According to LAK ΔSCF on r2SCAN geometries, an O atom (neighbours Ga at 1.90 Å (which has 4 O), Zn at 1.99 Å (5 O), Ga at 2.00 Å (3 O); 2.53 Å from the defect) at an O vacancy (charge 0; the missing O was bonded to 3 Ga; nearest metals Ga at 2.2 Å, Ga at 2.3 Å, Ga at 2.3 Å, Zn at 2.8 Å and Ga at 3.1 Å) in In-Ga-Zn oxide (amorphous, 1:4:1 metal atomic ratio) (remark: not checked against measurements; a learned potential made the glass; includes a lasting rearrangement of the glass) has an oxygen 1s core-level binding energy minus its mean value in the film without defects of -0.64 eV.
At the r2SCAN ΔSCF on HSE06 geometries level, an O atom (bonded to 2 Si at 1.61 to 1.62 Å with an angle of 153°; 2.5 Å from the defect's centre; 4.9 Å into the amorphous SiO2 from the other interface) at an O vacancy (charge 0; 5.5 Å into the amorphous SiO2 from the interface) in a stack of SiO2 on Si(110) (remark: atoms' shifts narrowly missed their lab check; one small model of the interface) shows a core-level shift (CLS) of O 1s from its mean binding energy inside the pristine (defect-free) amorphous SiO2 of -0.10 eV.
At the HSE06 ΔSCF level, an O atom (bonded to 2 Zn at 1.92 to 2.20 Å and 2 In at 2.19 Å; 2.5 Å from the defect's centre; 3.2 Å into the amorphous In3GaZn2O8 from the interface) at an O vacancy (charge +2; 5.2 Å into the amorphous In3GaZn2O8 from the interface) in a stack of amorphous In3GaZn2O8 with an amorphous Al2O3 overlayer (remark: atoms' shifts narrowly missed their lab check; one small model of the interface; includes a wider rearrangement of the stack) shows an O 1s core-level shift relative to the same atom in the defect-free structure of 0.73 eV.
According to HSE06 ΔSCF on r2SCAN geometries, an O atom (of a hydroxyl; neighbours Zn at 2.02 Å (which has 4 O), In at 2.12 Å (5 O), In at 2.37 Å (6 O); H at 0.972 Å; 0.97 Å from the defect) at two interstitial H from a split H2 (charge 0; as one H on metal and a hydroxyl; the metals nearest to either H are Zn at 1.7 Å, Zn at 1.8 Å, In at 2.7 Å, Zn at 2.7 Å and Zn at 2.7 Å) in In-Ga-Zn oxide (amorphous, 5:1:6 metal atomic ratio) (remark: a learned potential made the glass) has an oxygen 1s core-level binding energy minus its mean value in the film without defects of 2.01 eV.
According to PBEsol ΔSCF on HSE06 geometries, an O atom (bonded to 2 Ge at 1.75 to 1.76 Å with an angle of 121°; 2.1 Å from the defect's centre; 0.7 Å into the amorphous GeO2 from the interface) at a Ge dangling bond (backed by two O and one Ge) with added F (charge 0; 1.7 Å into the amorphous GeO2 from the interface) in a stack of GeO2 on Ge(001) (model 2) (remark: atoms' shifts narrowly missed their lab check; one small model of the interface) has an O 1s core-level shift relative to the same atom in the defect-free structure of 0.12 eV, an O 1s chemical shift due to initial-state effects, relative to the same atom in the defect-free system of 0.13 eV and a core-hole screening contribution to the O 1s shift with respect to the same atom in the absence of the defect of -0.01 eV.
According to HSE06 ΔSCF, an O atom (bonded to 3 Al at 1.73 to 1.90 Å; 4.3 Å from the defect's centre; 2.1 Å into the amorphous Al2O3 from the interface) at an O vacancy with 2 N in place of 2 O beside it (charge 0; 0.6 Å into the amorphous InGaZnO4 from the interface) in a stack of amorphous InGaZnO4 with an amorphous Al2O3 overlayer (remark: atoms' shifts narrowly missed their lab check; one small model of the interface; includes a wider rearrangement of the stack) has a core-level shift (CLS) of O 1s from its mean binding energy inside the pristine (defect-free) amorphous Al2O3 of -0.67 eV.
According to r2SCAN ΔSCF on HSE06 geometries, an O atom (bonded to 1 Al at 1.88 Å, 1 Ga at 1.90 Å and 2 Zn at 2.01 to 2.06 Å; 0.2 Å into the amorphous Al2O3 from the interface) in a stack of amorphous InGaZn4O7 with an amorphous Al2O3 overlayer (remark: atoms' shifts narrowly missed their lab check; one small model of the interface) has an E_B − ⟨E_B⟩ for O 1s (average taken inside the amorphous Al2O3) of 0.37 eV.
According to HSE06 ΔSCF on r2SCAN geometries, an O atom (neighbours Ga at 1.90 Å (which has 4 O), Zn at 1.94 Å (4 O), Ga at 2.06 Å (5 O), In at 2.41 Å (5 O)) in In-Ga-Zn oxide (amorphous, 1:1:2 metal atomic ratio) (defect-free, quenched sample 8) (remark: not checked against measurements; a learned potential made the glass) has an oxygen 1s core-level binding energy minus its mean value in the film without defects of 0.23 eV.
At the PBEsol ΔSCF on r2SCAN geometries level, Al on Ga's site next to Hf on Ga's site in β-Ga2O3 (space group C2/m) (charge +1, on the Ga site with 6 O at 1.94 to 2.07 Å, atom: O with 1 Ga at 1.86 Å, 1 Al at 1.92 Å and 1 Hf at 2.02 Å, 1.9 Å from the defect) (remark: such values missed their lab check) shows an O 1s core-level shift relative to the same site in the perfect crystal of 0.66 eV and an O 1s XPS chemical shift vs. the mean of all oxygen sites in the defect-free crystal of 0.44 eV.
According to HSE06 ΔSCF on r2SCAN geometries, an O atom (neighbours Ga at 1.85 Å (which has 4 O), Zn at 1.97 Å (4 O), Zn at 2.01 Å (4 O), Zn at 2.03 Å (3 O); 3.35 Å from the defect) at an O vacancy (charge 0; the missing O was bonded to 4 Zn; nearest metals Zn at 1.5 Å, Zn at 1.7 Å, Zn at 2.4 Å, Zn at 2.9 Å and Zn at 3.0 Å) in amorphous Ga-Zn-O with Ga:Zn = 1:5 (remark: not checked against measurements; a learned potential made the glass; includes a lasting rearrangement of the glass) has an oxygen 1s core-level binding energy minus its mean value in the film without defects of 0.18 eV.
According to HSE06 ΔSCF, an O atom (bonded to 1 Si at 1.61 Å and 1 As at 1.83 Å with an angle of 114°; bonded to the added As; 3.0 Å into the amorphous SiO2 from the interface at the Si face (0001) of 4H-SiC) at a Si dangling bond (backed by three O) with As in place of the Si (charge 0; 4.7 Å into the amorphous SiO2 from the interface at the Si face (0001) of 4H-SiC) in a stack of 4H-SiC/SiO2 heterostructure formed on the polar faces (remark: atoms' shifts narrowly missed their lab check; one small model of the interface) has a core-level shift (CLS) of O 1s from its mean binding energy inside the pristine (defect-free) amorphous SiO2 of -0.78 eV.
At the PBEsol ΔSCF on HSE06 geometries level, an O atom (bonded to 2 Al at 1.76 to 1.78 Å with an angle of 127°; 4.8 Å from the defect's centre; 1.0 Å into the amorphous Al2O3 from the interface) at an O vacancy (charge 0; 1.0 Å into the amorphous Al2O3 from the interface) in a stack of amorphous-Al2O3/β-Ga2O3(-201) stack (remark: atoms' shifts narrowly missed their lab check; one small model of the interface; the glass has partly ordered; includes this model's interface dipole) shows a ΔBE of the O 1s level relative to the mean β-Ga2O3 line without the defect of -0.16 eV, an initial-state part of the O 1s shift (relative to the mean line inside the β-Ga2O3 without the defect) of -0.68 eV and a final-state (screening) part of the O 1s shift (relative to the mean line inside the β-Ga2O3 without the defect) of 0.52 eV.
At the PBEsol ΔSCF on r2SCAN geometries level, an O atom (bonded to 1 W at 1.96 Å and 2 Hf at 2.04 to 2.36 Å; 2.4 Å from the defect's centre; 2.2 Å into the monoclinic HfO2(010) from the electrode's outer plane) at interstitial O (1.3 Å outside the electrode's outer plane) in a stack of W(110)/m-HfO2(010)/W(110) (+5.6 O/nm²) (remark: atoms' shifts narrowly missed their lab check; one small model of the interface) shows an O 1s core-level shift relative to the same atom in the defect-free structure of -0.20 eV, an O 1s chemical shift due to initial-state effects, relative to the same atom in the defect-free system of -0.22 eV and a core-hole screening contribution to the O 1s shift with respect to the same atom in the absence of the defect of 0.02 eV.
According to LAK ΔSCF on r2SCAN geometries, an O atom (neighbours In at 2.07 Å (which has 4 O), In at 2.15 Å (6 O), In at 2.24 Å (6 O), In at 2.30 Å (6 O)) in amorphous In-Zn-O with In:Zn = 2:1 (defect-free, quenched sample 3) (remark: not checked against measurements; a learned potential made the glass) has an oxygen 1s core-level binding energy minus its mean value in the film without defects of 0.29 eV.
According to LAK ΔSCF on r2SCAN geometries, an O atom (of a hydroxyl; neighbours Ga at 1.91 Å (which has 5 O), In at 2.37 Å (6 O); H at 0.974 Å; 0.97 Å from the defect) at interstitial H (charge +1; as a hydroxyl; nearest metals Ga at 2.3 Å, Ga at 2.6 Å, In at 2.6 Å, In at 3.0 Å and Ga at 3.0 Å) in In-Ga-Zn oxide (amorphous, 2:3:1 metal atomic ratio) (remark: a learned potential made the glass; without the cell's charged background, about 0.2 eV higher per unit of positive charge) has an oxygen 1s core-level binding energy minus its mean value in the film without defects of 1.29 eV.
According to PBEsol ΔSCF on HSE06 geometries, an O atom (bonded to 2 Al at 1.76 to 1.79 Å and 1 Ga at 2.06 Å; 2.5 Å from the defect's centre; 1.1 Å into the amorphous Al2O3 from the interface at the Ga face (0001) of Al0.25Ga0.75N) at an O vacancy (charge +2; 3.0 Å into the amorphous Al2O3 from the interface at the Ga face (0001) of Al0.25Ga0.75N) in a stack of Al2O3/Al0.25Ga0.75N(0001) (remark: atoms' shifts narrowly missed their lab check; one small model of the interface; the glass has partly ordered) has an O 1s core-level shift relative to the same atom in the defect-free structure of 1.43 eV, an O 1s chemical shift due to initial-state effects, relative to the same atom in the defect-free system of 1.40 eV and a core-hole screening contribution to the O 1s shift with respect to the same atom in the absence of the defect of 0.03 eV.
According to HSE06 ΔSCF, an O atom (bonded to 1 W at 1.78 Å and 1 Ga at 1.90 Å with an angle of 133°; bonded to the added W; 2.4 Å into the amorphous In3GaZn2O8 from the interface) at W on In's site with added H (charge +4; 4.5 Å into the amorphous In3GaZn2O8 from the interface) in a stack of amorphous In3GaZn2O8 with an amorphous HfO2 overlayer (remark: atoms' shifts narrowly missed their lab check; one small model of the interface; includes a wider rearrangement of the stack) has an O 1s core-level shift relative to the same atom in the defect-free structure of 1.72 eV.
At the r2SCAN ΔSCF on r2SCAN+rVV10 geometries level, an O atom (in C5H7O2; bonded to C, and to Al of the surface; accepting an H bond from O; one of 2 alike) of reacted acetylacetone (enol) (split into C5H7O2 (on Al) and H (on O)) on clean (1-102) face of Al2O3 in the alpha phase (coverage 0.82 per nm²) (remark: not checked against measurements; other products may be lower) shows an O 1s binding energy shift relative to O bonded to C in gas-phase acetylacetone of -0.22 eV, an initial-state part of the O 1s shift (relative to O bonded to C in gaseous Hacac) of 0.58 eV and an O 1s CLS, final-state (screening) term, relative to O bonded to C in gaseous Hacac of -0.80 eV.
According to r2SCAN ΔSCF, the Si-O pair (Si_C–O_i) in 4H-carborundum (4H polytype, charge -2, on the C site with 4 Si at 1.88 to 1.90 Å, atom: O with 4 Si at 1.74 to 2.21 Å, part of the defect) (remark: such values missed their lab check) has an O 1s binding energy minus that of oxygen substituting for carbon in charge state +2 of -5.50 eV, an O 1s initial-state CLS vs. O_C (q = +2) of -6.02 eV and a core-hole screening contribution to the O 1s binding-energy shift with respect to substitutional O_C with charge +2 of 0.52 eV.
At the LAK ΔSCF on r2SCAN geometries level, an added O atom (bonded to 2 Hf at 1.93 to 1.97 Å with an angle of 111°; 4.1 Å into the monoclinic HfO2(010) from the electrode's outer plane) at interstitial O (4.1 Å into the monoclinic HfO2(010) from the electrode's outer plane) in a stack of monoclinic HfO2(010) between TiN(001) electrodes (remark: atoms' shifts narrowly missed their lab check; one small model of the interface; the stack has a lower, rebuilt form; includes a wider rearrangement of the stack; atoms move off their sites; the shift's zero is unsure by a few tenths of an eV) shows an O 1s binding energy shift referenced to the average in defect-free monoclinic HfO2(010) at 3–5.5 Å from the metal of -1.28 eV.
At the HSE06 ΔSCF level, an O atom (bonded to 1 Al at 1.86 Å and 2 Zr at 2.09 to 2.14 Å; 2.3 Å from the defect's centre; 0.1 Å into the amorphous ZrO2 from the interface) at an O vacancy (charge +2; 1.8 Å into the amorphous ZrO2 from the interface) in a stack of amorphous Al2O3 with an amorphous ZrO2 overlayer (remark: atoms' shifts narrowly missed their lab check; one small model of the interface; includes a wider rearrangement of the stack) shows a core-level shift (CLS) of O 1s from its mean binding energy inside the pristine (defect-free) amorphous ZrO2 of 1.03 eV.
At the PBEsol ΔSCF on r2SCAN geometries level, the Sc-vacancy pair (Sc_Ce–V_O) in ceria (cerium(IV) oxide) (charge +1, atom: O with 1 Sc at 2.25 Å and 3 Ce at 2.26 to 2.50 Å, 2.3 Å from the defect) (remark: such values missed their lab check) shows an O 1s XPS chemical shift relative to the defect-free host of -0.08 eV.
At the PBEsol ΔSCF on r2SCAN geometries level, the F-Ge pair (F_O–Ge_La) in A-lanthanum(III) oxide (charge +2, on the O site with 6 La at 2.73 Å, atom: O with 1 Ge at 1.78 Å and 3 La at 2.59 to 2.87 Å, 1.8 Å from the defect) (remark: such values missed their lab check) shows an O 1s core-level shift relative to the same site in the perfect crystal of 1.28 eV and an O 1s XPS chemical shift vs. the mean of all oxygen sites in the defect-free crystal of 1.41 eV.
According to r2SCAN ΔSCF, an O atom (neighbours Zn at 1.96 Å (which has 5 O), Zn at 1.97 Å (4 O), In at 2.13 Å (6 O), In at 2.25 Å (6 O)) in amorphous In-Zn oxide (In:Zn = 1:2) (defect-free, quenched sample 5) (remark: not checked against measurements; a learned potential made the glass) has an oxygen 1s core-level binding energy minus its mean value in the film without defects of -0.47 eV.